Si–Ge bond cleavage in SiF₃-Ge(SiH₃)₃ (a cluster model of SiGe) by HF₂⁻ in aqueous solution, 3 further explicit waters, etchant at 1 mol/L, associative path by ωB97M-V/SMD//B3LYP-D4 (remark: this method missed its lab check) → electronic energy of the first intermediate (adduct) relative to the separated reactants -84.5 kJ mol⁻¹, electronic energy of transition state 2 with respect to the isolated reactants, Si-F formation and H transfer -71.4 kJ mol⁻¹, INT2 (adduct) electronic energy relative to infinitely separated reactants -102.9 kJ mol⁻¹, ΔE(TS3, Si–Ge cleavage) relative to isolated reactants -80.3 kJ mol⁻¹, relative electronic energy of the third intermediate, post-cleavage with a new group bonded to the central atom, referenced to the infinitely separated reactants -93.6 kJ mol⁻¹, ΔEel(TS4, H transfer) vs. separated reactants -83.1 kJ mol⁻¹
cleavage of the B-N bond of the cluster B(OH)₂-NHBH₂ (BN model) by water with H₃PO₄ participating, in aqueous media, 3 further explicit waters, etchant at 1 mol/L, associative path by ωB97M-V/SMD//B3LYP-D4 (remark: this method missed its lab check) → electronic energy of the first intermediate (adduct) relative to the separated reactants 1.0 kJ mol⁻¹
aqueous cleavage of the Si-O bond of Si(OSi(OH)3)2F-OSi(OH)3 (a cluster model of SiO2) by OH⁻, 3 further explicit waters, etchant at 1 mol/L, associative path by ωB97M-V/SMD//B3LYP-D4 (remark: this method missed its lab check) → electronic energy of the first intermediate (adduct) relative to the separated reactants -87.9 kJ mol⁻¹, TS2 electronic energy (H transfer, vs. free reactants) -83.5 kJ mol⁻¹, INT2 (adduct) electronic energy relative to infinitely separated reactants -129.0 kJ mol⁻¹, ΔE(TS3, Si–O cleavage) relative to isolated reactants -104.2 kJ mol⁻¹